DFT results

the reactant complex of the gas-phase reaction Ru(C2H5)Cp(CO) + Si(OOH)(OSiH3)3 → RuH(OOSi(OSiH3)3)(C2H5)Cp(CO) (singlet; second reactant: a molecular model of a hydroperoxide; surface modeled: silica) was studied in ωB97M-V//ωB97X-D3(BJ) (remark: not checked against measurements), where its relative enthalpy ΔH at 298 K (isolated reactants taken as zero) equals -48.5 kJ mol⁻¹.